Calculated properties

1. diamond cubic Si (Fd-3m), B on Si's site next to interstitial Cr, charge 0, spin 5/2, about C3v symmetry, nucleus: Si with 1 B at 2.16 Å, 3 Si at 2.37 to 2.46 Å and 1 Cr at 2.59 Å, 2.59 Å from the atom with the most spin, mean of 3 alike: r2SCAN on HSE06 geometries net spin on the atom (in its Voronoi cell) 0.071 electrons
2. β-Si3N4 (No. 176), P_Si defect, charge 0, spin 1/2, about C1 symmetry, nucleus: Si with 4 N at 1.72 to 1.74 Å, 3.15 Å from the atom with the most spin: r2SCAN on HSE06 geometries (remark: this charge is never the stable one) net spin on the atom (in its Voronoi cell) 0.041 electrons